{"formula": "SnSb2Te4", "sg": "R-3m", "case": "Cd substituting for Sb, 1 in 8", "xc": "rVV10", "ΔE_sub [eV]": -0.21}
{"formula": "1T-SiTe2", "sg": "P-3m1", "xc": "rev-vdW-DF2", "DOS within ~0.4 eV of EF [states/eV per atom]": 0.529}
{"formula": "Sc3Ni2Ga", "sg": "P4/mmm", "xc": "HSE06 hybrid DFT", "remark": "doubtful: it includes the strain energy of another functional's geometry", "heat of formation [eV atom⁻¹]": -0.57}
{"formula": "Ba2CaMoO6", "sg": "C2/m", "case": "neutral Ba monovacancy, 30 atoms/cell", "xc": "vdW-DF2", "total magnetic moment per cell [μ_B]": 2, "maximum spin magnetic moment on a single atom [μ_B]": 0.407}
{"formula": "(110) TaPd surface", "sg": "P4/mmm", "case": "d_slab = 9.8 Å", "xc": "AM05", "DOS within ~0.2 eV of EF [states/eV per atom]": 0.965}
{"formula": "(110) Cd2HgTe3 surface", "sg": "Cmc2_1", "case": "d_slab = 13.8 Å", "xc": "SevenNet-0+D3(BJ) (machine-learned potential)", "γ_surf [J m⁻²]": 0.26}
{"formula": "Mg3BN3", "sg": "P6_3/mmc", "case": "Ga incorporated on the B sublattice, 1 out of 8", "xc": "DD-RSH-CAM", "computed width of the largest electronic gap close to EF [eV]": 3.326, "computed energy gap between occupied and unoccupied states [eV]": 3.326}
{"formula": "WVO4", "sg": "Pmn2_1", "xc": "DFT (PBEsol)", "remark": "doubtful", "heat of formation [eV atom⁻¹]": -2.22}